[r2SCAN] interstitial H atom near the interface of a GeO2 layer on Ge(001), 2.5 Å into Ge, measured from interface 2, 1 O bonds (q = +1), 1 Ge bonds (q = -1) (remark: one site in one model; a metastable level in HSE06; includes a wider rearrangement of the stack; not converged with the cell's size; its depth differs with its charge; the same calculation in HSE06 missed its lab check): ε(+1/0) − E_VBM, Ge = 0.20 eV
[r2SCAN] Sb_Ge at a Ge dangling bond with two Ge and one O back-bonds near the Ge(001)/HfO2 interface, at a depth of 0.3 Å in Ge, measured from interface 2 between its lower (001) face and HfO2 (remark: one site in one model; one charge is only metastable; the same calculation in HSE06 missed its lab check): ε(0/-1) − E_VBM, Ge = 0.54 eV